## Ag5Al6 in C2/m
r²SCAN results
shear modulus: 40.8 GPa
Young's modulus: 108 GPa
Poisson's ratio σ: 0.32
density ρ: 6.44 g/cm^3
bulk modulus: 102 GPa
universal elastic anisotropy index: 0.15

## monoclinic BaBON in P2₁/c, monoclinic
r²SCAN results
shear modulus: 32.5 GPa
Young's modulus: 85.1 GPa
Poisson's ratio σ: 0.31
density ρ: 4.96 g/cm^3
bulk modulus: 69.9 GPa
universal elastic anisotropy index: 0.61

## tetragonal CsK₂AgO in P4/mmm, tetragonal
r2SCAN+rVV10 shifted to the HSE06 gap results
ordinary index no at 589 nm (E ⊥ c): 2.32
RI at 589 nm (along c): 2.43

## monoclinic Fr₂Hg₃Cl₈ in Cm, monoclinic
r2SCAN+rVV10 results
volume: 31.6 Å³ per atom

## orthorhombic Ta₂PtAl in Immm, orthorhombic
r²SCAN results
formation energy from the elements: -0.55 eV/atom

## Mg14ZnCrO16 in Pmmm
r2SCAN+U results
single-crystal elastic constant C11: 289 GPa
single-crystal elastic constant C12: 109 GPa
single-crystal elastic constant C13: 113 GPa
single-crystal elastic constant C22: 320 GPa
single-crystal elastic constant C23: 95.2 GPa
single-crystal elastic constant C33: 269 GPa

## monoclinic Li₆AtBr₅ in C2/m, monoclinic
r2SCAN with spin–orbit coupling results
valence-band spin-splitting energy: 0.00 meV
valence-band spin-splitting coefficient α: 0.00 eV Å
spin splitting of the conduction band: 0.00 meV
conduction-band spin-splitting coefficient α: 0.00 eV Å

## whewellite (CaC₂O₄·H₂O)
r2SCAN+rVV10 shifted to the HSE06 gap results
n∞: 1.60
optical permittivity ε_opt: 2.56
n(589 nm): 1.62
static electronic birefringence: 0.160
birefringence (λ = 589 nm): 0.171
Abbe coefficient: 52
lab value: refractive index 1.649 (whewellite, at 589 nm, greatest principal value)

## tetragonal LaY₂SnC in P4/mmm, tetragonal
r²SCAN results
theoretical band-gap energy (incl. SOC): 0.00 eV

## orthorhombic MoMnB₂ in Amm2, orthorhombic
r²SCAN results
closest B–B contact distance: 1.82 Å
first-neighbor distance r(Mn–B): 2.26 Å
first-neighbor distance r(Mo–B): 2.28 Å

## c-indium oxide
r2SCAN with spin–orbit coupling results
r2SCAN Eg w/ SOC: 1.65 eV
lab value: optical gap 3.71 eV (bixbyite)

## GaAlO2 in R-3m
r²SCAN results
ratio of absorption cross-section to particle volume for a small sphere suspended in water at wavelengths of 400 to 700 nm: 11 μm²/μm³
ratio of absorption cross-section to particle volume for a small sphere suspended in water at wavelengths of 700 to 1350 nm: 2.9 μm²/μm³

## orthorhombic LaZrCu in Cmcm, orthorhombic
r²SCAN results
bare plasma frequency ωpl: 3.21 eV
rms band velocity at the Fermi level: 3.33 ×10⁵ m/s
interconnect figure of merit ρλ: 17.1 ×10⁻¹⁶ Ω m²
minimum unscreened plasma frequency: 2.00 eV
maximum plasma frequency: 3.98 eV
ρ × λ (best axis): 11.9 ×10⁻¹⁶ Ω m²

## monoclinic K₂Ni₂CrSe₄ in C2/m, monoclinic
HSE06 results
theoretical band-gap energy: 0.00 eV

## LiBe4P3 in R-3m
HSE06 results
theoretical band-gap energy: 1.45 eV

## monoclinic PtGe₁₃Si₁₇P in Pm, monoclinic
r²SCAN results
mean Pt Bader volume: 28.6 Å3
mean Ge Bader volume: 22.5 Å3
mean Si Bader volume: 19.1 Å3
mean P Bader volume: 23.8 Å3

## monoclinic Ca₂Cu(PO₄)₂ in C2/m, monoclinic
r²SCAN results
me* along b: 5.7 mₑ
effective mass mn* for electrons 2° away from the a axis: 10 mₑ

## trigonal Cs₂NdGdS₄ in P-3m1, trigonal
r2SCAN+rVV10 results
formation energy from the elements: -2.13 eV/atom

## orthorhombic Sc₇Sb₂Te₂ in Imm2, orthorhombic
r²SCAN results
magnetization M: 0.00 μB/atom

## CsIr2As2 in I4/mmm
r²SCAN results
real dielectric function ε1(633 nm): 9.6
ε2 at 633 nm: 7.0

## BaLaCl4 in C2/c
r2SCAN+rVV10 results
theoretical band-gap energy: 0.00 eV

## orthorhombic Sc₃RhIn₂GaGe₂ in Amm2, orthorhombic
r²SCAN results
mean Sc Bader volume: 12.2 Å3
mean Rh Bader volume: 22.3 Å3
mean In Bader volume: 21.1 Å3
mean Ga Bader volume: 16.6 Å3
mean Ge Bader volume: 26.3 Å3

## Ti5NbBi2 in I4/mmm
r²SCAN results
relative change in magnetic moment per unit volumetric strain, (dM/M)/(dV/V): 5.49
bulk modulus: 114 GPa

## Mg2Cu4Zn3 in C2/m
r²SCAN results
first-neighbor distance r(Cu–Zn): 2.46 Å
first-neighbor distance r(Mg–Cu): 2.60 Å